{"formula": "PPt8Y2", "sg": "Cm", "case": "neutral missing Pt atom (site 5 of 5), 33-atom host supercell", "xc": "PBEsol", "electronic density of states near the Fermi level (within about 0.4 eV) [states/eV per atom]": 0.477}
{"formula": "Ti2AgAl3", "sg": "Cmmm", "case": "(010) surface, 12.4 Å film", "xc": "v2-sregTM", "electronic density of states near the Fermi level (within about 0.2 eV) [states/eV per atom]": 0.716}
{"formula": "Bi2HfMgPt2(110) surface", "sg": "I-42d", "case": "film 6.8 angstroms in thickness", "xc": "PBEsol", "average nearest-neighbour interatomic distance [Å]": 2.710, "slab thickness between the outermost nuclei [Å]": 5.114, "minimum interatomic distance [Å]": 2.586}
{"formula": "Pd13Te3", "sg": "Fd-3m", "xc": "LDA", "remark": "doubtful: it includes the strain energy of another functional's geometry", "ΔEf [eV/atom]": -0.14}
{"formula": "Ag8As", "sg": "I4/mmm", "case": "Zn substituting for Ag (next to 11 Ag and 1 As), 1 in 24", "xc": "HISS", "electronic density of states near the Fermi level (within about 0.4 eV) [states/eV per atom]": 0.251}
{"formula": "Cu2MgO8V2", "sg": "C2/m", "xc": "PBEsol", "remark": "not the ground state", "cell length a [Å]": 10.08, "unit-cell parameter b [Å]": 5.669, "c-axis length [Å]": 6.024}
{"formula": "MnNi4Pd4Pt5", "sg": "Amm2", "xc": "PBEsol", "mean Mn–neighbor distance (12 nearest neighbors) [Å]": 2.718}
{"formula": "KFeSSe", "sg": "P2", "case": "neutral K vacancy (site 1 of 2), 48-atom cell", "xc": "PBEsol", "remark": "doubtful", "total spin magnetic moment of the cell [μB]": 0.213, "largest atomic spin magnetic moment [μB]": 2.507}